With r2SCAN meta-GGA, we obtain for Dy2W3O12 (C2/c) (at 300 K) a percentage ratio of third-order to harmonic forces under classical thermal sampling of 13, a Γ_4ph as a percentage of Γ_total for heat-carrying phonons of 7 and a tunnelling contribution as a percentage of thermal conductivity of 23. Calculations on HfO6PdSr2 (P21/c, monoclinic) (at 600 K) with r2SCAN meta-GGA yield a percentage ratio of third-order to harmonic forces under classical thermal sampling of 21, a Γ_4ph as a percentage of Γ_total for heat-carrying phonons of 17 and a tunnelling contribution as a percentage of thermal conductivity of 31. Calculations on Ba3CoO9Sb2 (P63/mmc, hexagonal) (at 300 K) with r2SCAN+U yield a percentage ratio of third-order to harmonic forces under classical thermal sampling of 16, a Γ_4ph as a percentage of Γ_total for heat-carrying phonons of 23 and a tunnelling contribution as a percentage of thermal conductivity of 20. Calculations on Dy3GaNiS7 (P63, hexagonal) (at 300 K) with r2SCAN meta-GGA yield a percentage ratio of third-order to harmonic forces under classical thermal sampling of 18, a Γ_4ph as a percentage of Γ_total for heat-carrying phonons of 5 and a tunnelling contribution as a percentage of thermal conductivity of 11.